Calculations on interstitial O near the interface of amorphous Al2O3 on amorphous InGa3Zn2O8 (6.4 Å into the amorphous InGa3Zn2O8 from interface 2, bonded to 1 O at charge +2, bonded to 1 Ga + 2 In + 1 Zn at charge -2) with HSE06 (remark: one site in one model; the defect moves or rebonds away from this site; this method missed its lab check; includes rebonding) yield an ε_vert(+1→0) − E_VBM(a-InGa3Zn2O8) of 3.63 eV, a structural relaxation energy after vertical charging, q = +1 to q = 0 of 2.49 eV and a ΔQ (+1/0) of 17.4 amu^½ Å.